formula, case, functional, remark, ¹⁷O quadrupole coupling constant (C_Q) [MHz]
a-InGaZnO4 obtained at a quenching rate of 270 K ps⁻¹, "O atom (bonded to 1 In and 2 Ga at 1.87 to 2.09 Å), quenched structure 4, no defects", HSE06 on r2SCAN geometries, such values missed their lab check; a learned potential made the glass, 5.21